SnMgBeSiP₄ (space group #82) by PBEsol -> static dielectric constant ε0 12.4
Sr₄OSe₃ (space group #166) by r2SCAN+D3(BJ) (remark: doubtful: differences from other cells or methods may come from unequal k-meshes, smearings or other settings) -> static dielectric constant ε0 18.3
TlK₂AsF₆ (space group #146) by PBEsol -> static dielectric constant ε0 26.5
ordered Rb₁.₅K₀.₅Se (space group #115) by PBEsol -> static dielectric constant ε0 6.3
Cd2Be2S3Se (space group Amm2), at 10 GPa by r2SCAN -> static dielectric constant ε0 8.4
ordered SrSi₀.₅Ge₀.₅O₃ (space group #4) by r2SCAN -> static dielectric constant ε0 10.2
AuK₃O₂ (space group #72) by r2SCAN+D3(BJ) -> static dielectric constant ε0 7.8
SnZn₂Cs₂Te₄ (space group #12), lattice fixed to that of Cs₂Cd₂SnTe₄ by PBEsol (remark: doubtful) -> static dielectric constant ε0 25.3